Calculated properties

In2GaAs3 [Imm2], (100) surface, 8.4 Å film
functional: PBE+D3
computed band gap Eg: 1.0 eV